Calculations on NiTiF6 [Fm-3m] with r2SCAN+U yield a ∂Eg/∂p of -26.9 meV/GPa, a computed band gap volume deformation potential of 2.65 eV, a computed direct-gap volume deformation potential aV of 2.65 eV, a normalized volume derivative of the magnetic moment, (V/M)(dM/dV) of 0.00 and a bulk modulus −V(∂P/∂V) of 98.3 GPa.
With r2SCAN+rVV10, we obtain for Tl2Cu2Hf3Se8 [C2/m] a ∂Eg/∂p of -18.0 meV/GPa, a computed band gap volume deformation potential of 0.63 eV, a computed direct-gap volume deformation potential aV of 0.45 eV and a bulk modulus −V(∂P/∂V) of 34.8 GPa.
Calculations on Na2BeO2 [P21/c] with r2SCAN yield a ∂Eg/∂p of 74.7 meV/GPa, a computed band gap volume deformation potential of -4.51 eV, a computed direct-gap volume deformation potential aV of -4.55 eV and a bulk modulus −V(∂P/∂V) of 60.4 GPa.
With r2SCAN, we obtain for rhombohedral MgCN₂ [No. 166] a ∂Eg/∂p of -17.5 meV/GPa, a computed band gap volume deformation potential of 1.69 eV, a computed direct-gap volume deformation potential aV of -3.50 eV and a bulk modulus −V(∂P/∂V) of 96.4 GPa.